Simulation summary

formula  case  theory  remark  thermochemical threshold Eth(0 K) [eV]
dissociative electron capture by gaseous RuClBr3 to give RuClBr2 + Br⁻  -  PBE0-D3(BJ)//ωB97X-D3(BJ)  not checked against measurements  -1.25
reaction Si2H5Cl(g) + e⁻ → SiH2Cl(g) + SiH3⁺(g) + 2e⁻  parent molecule: chlorodisilane  CCSD(T)//ωB97X-D3(BJ)  not checked against measurements  11.34